Simulation summary

crystal & case & functional & remark & result \\
\hline
the gas-phase dissociation SiF3(NH2) → SiF3 + NH2 & - & r2SCAN-D4//ωB97X-D3(BJ) & not checked against measurements & bond dissociation energy at 0 K 4.80 eV \\
gas-phase dissociation 2-C4F6 → CF3CC + CF3 & parent molecule: hexafluoro-2-butyne & PBE0-D3(BJ)//ωB97X-D3(BJ) & not checked against measurements & bond dissociation energy at 0 K 5.28 eV \\
gas-phase ligand-exchange reaction TiCl4 + Al(C2H5)3 → Ti(C2H5)Cl3 + Al(C2H5)2Cl & - & transition-state theory with Eckart tunneling on ωB97M-V//ωB97X-D3(BJ) & not checked against measurements; overstated, as the saddle lies below the reactants & log10 of the rate constant in cm³ molecule⁻¹ s⁻¹ (100 °C, high-pressure limit) -13.3; log10 of the rate constant in cm³ molecule⁻¹ s⁻¹ (200 °C, high-pressure limit) -13.7; log10 of the rate constant in cm³ molecule⁻¹ s⁻¹ (300 °C, high-pressure limit) -14.0; log10 of the rate constant in cm³ molecule⁻¹ s⁻¹ (400 °C, high-pressure limit) -14.1 \\
atomic oxygen adsorbed on the clean (10-10) facet of Ru & coverage 1.09 per nm² & vdW-DF2 & the same calculation in r2SCAN+rVV10 missed its lab check & adsorption energy (negative if bound) -5.42 eV; adsorption energy (against half a free O2 molecule) -2.73 eV \\
[LaF6]³⁻ in aqueous solution & octahedral, singlet & B3LYP-D4/C-PCM with no outer waters & - & bond length from La to F 2.397 Å \\
non-crystalline SiCN hydrogenated to 39 at.% H (cell formula Si36N22C28H54) & reaction Si-C + H2S → Si-SH + H-C of one molecule with one Si-C bond, at one 1.85 Å bond picked as typical, with the attacked Si bonded to 1 H, 1 N and 2 C, and the leaving C to 1 H and 3 Si at angles of 106°, 110° and 116° to the bond & r2SCAN+rVV10 & the glass is a bond-switching model; rough, as the saddle's unstable mode wasn't resolved & zero-point correction to the transition-state energy (relative to the free gas and the empty glass) 0.04 eV \\
perovskite-phase CaTiO3 with Sn occupying 6 of the Ti sites in 8 formula units & one quasi-random cell, stress-free, space group P21 & r2SCAN+rVV10 & not checked against measurements & largest displacement of O from its ideal site 0.66 Å \\
gas-phase oxidative addition RhCp + CH3OH → RhH(CH3O)Cp & - & ωB97X-D3(BJ) & - & Hirshfeld charge on the Rh in the first reactant 0.23 e; O-H distance (reacting bond in the second reactant) 0.96 Å; O-H Mayer bond order (reacting bond in the second reactant) 0.98; Hirshfeld charge on the O in the second reactant -0.26 e \\
amorphous WO3 with 4.1 OH/nm² (model of the native oxide on W) & reaction [C2H5O]* + MoO2Cl2 → Cl* + [C2H5O]MoO2Cl at a full inhibitor layer of ethanol (bound by EtOH + OH* → C2H5O* + H2O; 3.4 per nm²), less one molecule per cell,, 1.46 nm² cell & ωB97M-V//r2SCAN+rVV10 & not checked against measurements; from a constrained structure, not a true saddle; one patch of a glass that a learned potential made; the true top may be higher & transition-state energy (relative to the separated reactants) 0.19 eV; activation barrier (from the adsorbed state) 1.00 eV \\
F-doped silicon oxide (SiOF) with 7 at.% F (amorphous Si36F8O68 model) & reaction Si-O + H2 → Si-H + H-O of one molecule with one Si-O bond, at one 1.62 Å bond picked for a low transition state, with the attacked Si bonded to 1 F and 3 O, and the leaving O to 2 Si at an angle of 135° to the bond, with the molecule beside it, before it reacts & r2SCAN+rVV10 & the glass is a bond-switching model & distance from the attacked Si to the leaving O 1.62 Å; distance from the attacked Si to the molecule's attacking H 4.44 Å; distance from the molecule's attacking H to the transferred H 0.75 Å; distance from the leaving O to the transferred H 4.44 Å \\
the gas-phase dissociative ionization e⁻ + ZrCp(OH) → Zr(OH)⁺ + Cp + 2 e⁻ & - & CCSD(T)//ωB97X-D3(BJ) & not checked against measurements & thermochemical threshold energy at 0 K 10.89 eV \\
low-density non-crystalline InGaZnO4 (mass density 5.24 g/cm³) & Zn atom (bonded to 4 O; 3.62 Å from the defect) at an O vacancy holding one H (charge +1; as H on metal; the missing O was bonded to 2 Ga and 1 Zn; nearest metals Ga at 1.8 Å, Zn at 2.0 Å, Ga at 2.7 Å, Zn at 3.1 Å and Zn at 3.6 Å) & r2SCAN meta-GGA & not checked against measurements; a learned potential made the glass; without the cell's charged background, about 0.2 eV higher per unit of positive charge; with the core hole its sign may differ & initial-state Zn 1s binding-energy shift (relative to its element's mean in the defect-free film) -0.91 eV; initial-state Zn 1s binding-energy shift (relative to the same atom without the defect) -0.05 eV \\